Computed values

At the HSE06 + one-dimensional multiphonon theory level, the Al<sub>Si</sub>-Va<sub>Si</sub> associate in 4H-SiC (hexagonal and quasi-cubic Si sites, net spin 1 μB at charge 0 and 2 μB at charge -1, metastable configuration at charge 0) (remark: the same atoms are lower as another defect; may be a broken-symmetry spin state; the spin is unsure; the pair isn't bound at some charges; other routes probably dominate; such values missed their lab check badly, and real capture can be far faster) shows a hole trapping cross-section at room temperature, direct multiphonon mechanism, trap charge -1 before capture of 1.6e-15 cm², a hole trapping cross-section at 150 K, direct multiphonon mechanism, trap charge -1 before capture of 2.7e-15 cm², a hole trapping cross-section at 450 K, direct multiphonon mechanism, trap charge -1 before capture of 1.3e-15 cm², a hole capture coefficient C<sub>p</sub> at room temperature by direct multiphonon capture, initial charge state -1 of 1.4e-08 cm³/s and an E<sub>a</sub> of the hole-capture cross-section σ<sub>p</sub>(T) around 300 K (initial charge state q = -1) of -0.02 eV. At the r2SCAN on PBEsol geometries level, a random distribution of Hf on the Al sublattice of RuAl (Pm-3m) (11.8 defects per 100 lattice sites, i.e. 24% of the Al sublattice) shows a N(E<sub>F</sub>) of 0.72 states/(eV atom). According to r²SCAN, the recoil ejection of SiH from the surface of H:Si<sub>0.5</sub>Ge<sub>0.5</sub>(100)-2×1 with one terminal H on each of the two atoms of every dimer (Si at z<sub>top</sub> − 1.54 Å (z<sub>top</sub> = highest atom), SiH kicked as one unit along the outward normal, bonded to the surface via 2 Si-Si and 1 Si-Ge, A = 1.22 nm², T = 0 K) (remark: Bader's method divides the host's own bonds unreliably) has an atoms-in-molecules (AIM) charge on the kicked Si before the impulse of 0.66 e, an average net atomic charge (Bader) per Ge atom bonded to it before the recoil is applied of 0.09 e and an average net atomic charge (Bader) per Si atom bonded to it before the recoil is applied of 0.22 e. At the r²SCAN level, a Ga atom (with a share of the trapped electrons; neighbours O at 1.89, 1.97 and 2.02 Å; H at 2.05 Å; nearest metal Ga at 2.40 Å; 1.69 Å from the defect) at an O vacancy holding one H (charge -1; as H on metal; the missing O was bonded to 1 In and 2 Ga; nearest metals Ga at 1.7 Å, Ga at 2.1 Å, Ga at 2.5 Å, In at 3.2 Å and In at 3.4 Å) in amorphous phase of In-Ga-Zn-O with 1:2:1 cation stoichiometry (remark: not checked against measurements; a learned potential made the glass; metals trap two of the electrons, and in HSE06 such forms are almost never as stable as charge +1; includes a lasting rearrangement of the glass; without the cell's charged background, about 0.2 eV higher per unit of positive charge; with the core hole its sign may differ) shows an initial-state Ga 1s core-level shift (CLS) from the mean Ga binding energy in the defect-free film of -0.04 eV and a Ga 1s binding energy shift without final-state effects, relative to the same atom in the absence of the defect of 0.01 eV. At the PBEsol on HSE06 geometries level, the S<sub>O</sub>-Si<sub>Hf</sub> associate in monoclinic HfO<sub>2</sub> (P2<sub>1</sub>/c) (S = 1/2 center of charge +1 and roughly C1 symmetry, on the O site coordinated by 4 Hf at 2.20 Å on average) (remark: this charge is never the stable one) shows a total net spin on hafnium atoms of 0.05 electrons, a total net spin on oxygen atoms of 0.51 electrons, a total net spin on sulfur atoms of 0.45 electrons and a total net spin on silicon atoms of 0.00 electrons. At the LDA level, the tetragonal (P42/nmc) phase of Hf<sub>0.75</sub>Zr<sub>0.25</sub>O<sub>2</sub> doped with Gd on 6.25% of cation sites, with 1.56% of the O sites vacant for charge compensation (zero stress, one Hf<sub>23</sub>Zr<sub>7</sub>Gd<sub>2</sub>O<sub>63</sub> special quasirandom structure (SQS)) (remark: not checked against measurements) shows a smallest pseudocubic lattice constant of 5.033 Å, a pseudocubic lattice parameter b<sub>pc</sub>, with a<sub>pc</sub> ≤ b<sub>pc</sub> ≤ c<sub>pc</sub> of 5.056 Å and a largest of the three pseudocubic cell lengths of 5.078 Å. According to r2SCAN ΔSCF on r2SCAN+rVV10 geometries, an N atom (bonded to 2 C and Sn, and to W of the surface; one of 2 alike) of intact adsorbed Sn(NMe2)4 on bare W(110) (coverage 0.88 per nm²) (remark: not checked against measurements; at best metastable, as a reacted form is lower) has a N 1s BE shift vs. N bonded to 2 C and Sn in Sn(NMe2)4(g) (WF of adsorbate-free surface added) of -0.39 eV, a N 1s core-level shift excluding final-state screening (vs. N coordinated to 2 C and one Sn in Sn(NMe2)4 gas, adsorbate-free substrate work function added) of 1.97 eV and a final-state (screening) part of the N 1s shift (relative to N bonded to 2 C and Sn in gaseous Sn(NMe2)4, after adding the adsorbate-free surface's work function) of -2.36 eV. According to r2SCAN+rVV10, PH<sub>3</sub> on the clean SrO-terminated tetragonal SrTiO<sub>3</sub>(001) surface (intact molecule, surface coverage 0.83 nm^-2) (remark: the real surface's reconstruction is left out) has an adsorption-induced deformation energy of the surface of 0.01 eV, an E<sub>def</sub>(adsorbate) of 0.00 eV, an E<sub>int</sub> between the deformed adsorbate and surface of -0.42 eV, a nonlocal vdW term of the adsorption energy of -0.14 eV, a change in zero-point energy upon adsorption of 0.06 eV and a highest harmonic ν̃ of the adsorbate of 2420 cm⁻¹. According to optB88-vdW//rev-vdW-DF2, HCO on Rh(111) with 2.5 Me-amd nm⁻² preadsorbed (1.57 nm² cell, Me-amd: N,N'-dimethylacetamidinate) (remark: the same calculation in rev-vdW-DF2 missed its lab check on clean surfaces) has a formation energy E<sub>f</sub> with respect to gaseous CH<sub>4</sub>, H<sub>2</sub>O and H<sub>2</sub> of 1.02 eV. At the HSE06 on r2SCAN geometries level, an O atom (bonded to 3 In; 3.24 Å from the defect) at two interstitial H from a split H2 (charge 0; as one H on metal and a hydroxyl; the metals nearest to either H are Zn at 1.6 Å, Zn at 1.7 Å, In at 2.6 Å, Zn at 2.6 Å and In at 2.6 Å) in amorphous In-Zn oxide (In:Zn = 2:1) (remark: such values missed their lab check; a learned potential made the glass) shows a ¹⁷O quadrupole coupling constant (C_Q) of 4.98 MHz. At the r2SCAN+rVV10 level, the reaction Zr* + 4 F* + 4 HBr(g) → ZrBr4(g) + 4 HF(g) at the added Zr atom (originally bonded to 6 F) on β-phase ZrF<sub>4</sub>(100) with a single added ZrF<sub>4</sub> unit (cell area 1.54 nm²) (remark: this method missed its lab check on which materials etch) shows an energy change of the overall reaction per etched atom of 2.73 eV. At the LAK on r2SCAN geometries level, an In atom (neighbours O at 2.07, 2.11, 2.14 and 2.34 Å; H at 1.73 Å; nearest metal In at 3.45 Å; 1.73 Å from the defect) at interstitial H (charge -1; as H on metal; nearest metals In at 1.7 Å, In at 2.0 Å, In at 3.0 Å, In at 3.3 Å and In at 3.4 Å) in amorphous In-Ga oxide (In:Ga = 3:1) (remark: such values missed their lab check, which had only other elements; a learned potential made the glass; usually not the lowest form at this charge) shows a ¹¹⁵In nuclear quadrupole coupling constant (C_Q) of -243 MHz and an EFG asymmetry parameter η of 0.34. At the LAK on r2SCAN geometries level, a Ga atom (bonded to 4 O; 3.72 Å from the defect) at interstitial H (charge -1; as a hydroxyl; nearest metals Zn at 2.6 Å, In at 2.7 Å, In at 3.0 Å, In at 3.1 Å and In at 3.1 Å) in amorphous phase of In-Ga-Zn-O with 2:1:1 cation stoichiometry (remark: such values missed their lab check; a learned potential made the glass; metals trap two of the electrons, and in HSE06 such forms are almost never as stable as charge +1; includes a lasting rearrangement of the glass; the sign means little, as η is near 1) shows a ⁷¹Ga QCC (C_Q) of -10.7 MHz. According to ωB97M-V//ωB97X-D3(BJ), the gas-phase reaction WCl<sub>4</sub>I<sub>2</sub> + HI → WCl<sub>3</sub>I<sub>3</sub> + HCl (remark: this method missed its lab check on transition metals' reaction enthalpies) has a H(products) − H(reactants) at 298 K of 15.9 kJ mol⁻¹, a reaction free energy ΔG at 100 °C and 1 bar of 12.3 kJ mol⁻¹, a reaction free energy ΔG at 200 °C and 1 bar of 11.7 kJ mol⁻¹, a reaction free energy ΔG at 300 °C and 1 bar of 11.1 kJ mol⁻¹ and a reaction free energy ΔG at 400 °C and 1 bar of 10.6 kJ mol⁻¹. According to HSE06, near-interface trivalent silicon (two Si back bonds, one O back bond), Al<sub>2</sub>O<sub>3</sub> on Si(001) (0.6 Å into the Si from interface 1, the upper (001) face of Si against Al2O3, total charge 0, reaction: Si-H + NH3 → Si-NH2 + H2) (remark: one path at one site in one model; the bonds that change differ from those named; the products have a lower arrangement; not checked against measurements) has an activation energy of the reverse reaction of 0.47 eV and an E<sub>FS</sub> − E<sub>IS</sub> of 0.59 eV. According to r²SCAN, an O atom (bonded to 1 In, 1 Ga and 1 Zn; 2.58 Å from the defect) at interstitial H (charge -1; as a hydroxyl; nearest metals Ga at 2.3 Å, Zn at 2.4 Å, Zn at 2.5 Å, Zn at 2.6 Å and In at 2.6 Å) in amorphous InGaZnO4 (cooled at 3 K/ps) (remark: not checked against measurements; a learned potential made the glass; it may ionize in a larger cell; metals trap two of the electrons, and in HSE06 such forms are almost never as stable as charge +1; without the cell's charged background, about 0.2 eV higher per unit of positive charge; with the core hole its sign may differ) has an initial-state O 1s core-level shift (CLS) from the mean O binding energy in the defect-free film of -0.24 eV and an O 1s binding energy shift without final-state effects, relative to the same atom in the absence of the defect of 0.05 eV. At the LDA level, the antipolar Pbca phase of HfO<sub>2</sub> with Si and Ce substituted on 3.12% and 3.12% of the cation sites, respectively (zero stress, one Hf<sub>30</sub>SiCeO<sub>64</sub> special quasirandom structure (SQS)) (remark: not checked against measurements) shows a smallest pseudocubic lattice constant of 4.954 Å, a pseudocubic lattice parameter b<sub>pc</sub>, with a<sub>pc</sub> ≤ b<sub>pc</sub> ≤ c<sub>pc</sub> of 5.012 Å and a largest of the three pseudocubic cell lengths of 5.170 Å. According to HSE06, the S<sub>As</sub>-H<sub>i</sub> associate in zinc-blende GaAs (total spin moment of 0 μB in the +2 charge state and 1 μB in the +1 charge state, with a metastable structure in the +2 charge state) (remark: one charge is never the lowest (negative U); the pair isn't bound at some charges) has a (2+/+) charge transition level above the VBM of 0.57 eV and a (2+/+) charge transition level below the CBM of 0.78 eV. At the r2SCAN+rVV10 level, a short-circuited metal-insulator-metal stack (metal: Al(111), insulator: wurtzite Al<sub>0.67</sub>Sc<sub>0.33</sub>N(0001)) (8 cation planes thick, ordered alloy with zigzag chains of the rarer cation, fcc Al strained to fit the film, abrupt single-domain model, polarized from bottom to top, with one N vacancy in the layer of cation plane 3 from the bottom, one per 55 Å², neutral cell, planes counted from the interface that the polarization points away from) (remark: not checked against measurements; an electrode reconstructed) shows a layer-resolved defect-induced band shift vs. E<sub>F</sub> (cation layer 7) of -0.12 eV and a layer-resolved defect-induced band shift vs. E<sub>F</sub> (cation layer 8) of -0.02 eV. According to LAK on r2SCAN geometries, an O atom (bonded to 3 Ga; 3.69 Å from the defect) at an O vacancy (charge 0; the missing O was bonded to 2 Ga and 1 Zn; nearest metals Ga at 1.5 Å, Ga at 1.6 Å, Zn at 2.7 Å, Ga at 3.0 Å and Ga at 3.5 Å) in amorphous phase of In-Ga-Zn-O with 1:4:1 cation stoichiometry (remark: such values missed their lab check; a learned potential made the glass) has a ¹⁷O quadrupole coupling constant (C_Q) of 4.95 MHz. At the rev-vdW-DF2 level, an antiparallel bilayer of MgBr2 on ZrSe2 in AbC BaC stacking (sites lettered from the bottom, anions in capitals, strained to a common lattice) (remark: not checked against measurements; sensitive to the choice of valence shells) shows an E − E(AbC AcB) of 9.60 meV per unit cell and a vertical separation between the closest atomic planes of neighboring layers of 3.236 Å. According to G0W0@ωB97X-D3(BJ)//ωB97X-D3(BJ), gaseous NbCl5(C2H4) (name: pentachloro(ethylene)niobium) (remark: not checked against measurements) has an electron binding energy of occupied level 1, numbered downward from the highest with degenerate levels taken together of 10.8 eV, an electron binding energy of occupied level 2, numbered downward from the highest with degenerate levels taken together of 10.8 eV, an electron binding energy of occupied level 3, numbered downward from the highest with degenerate levels taken together of 11.5 eV, an electron binding energy of occupied level 4, numbered downward from the highest with degenerate levels taken together of 11.7 eV, an electron binding energy of occupied level 5, numbered downward from the highest with degenerate levels taken together of 12.8 eV and an electron binding energy of occupied level 6, numbered downward from the highest with degenerate levels taken together of 13.5 eV. According to r2SCAN+rVV10, a short-circuited TiN(111)/ZrO<sub>2</sub>(001)/TiN(111) capacitor with a polar Pca2_1 film and Ti-terminated electrodes (8 cation planes thick, rock-salt TiN strained to fit the film, abrupt single-domain model, polarization counted from cubic fluorite, with 1/2 O removed and 1/2 F added for each outermost cation at its top interface, polarized toward the top interface) (remark: not checked against measurements) has a normalized out-of-plane polarization P/P<sub>bulk</sub> in the middle of the film of 94 %. According to DD-RSH-CAM, the point defect C<sub>Mg</sub> in ordered Mg<sub>0.125</sub>Zn<sub>0.875</sub>Se (F-43m) (alloy with ordered site occupancies) has a (2+/+) charge transition level above the VBM of 1.29 eV, a (2+/+) charge transition level below the CBM of 1.91 eV, a (+/0) charge transition level above the VBM of 1.99 eV and a (+/0) charge transition level below the CBM of 1.21 eV.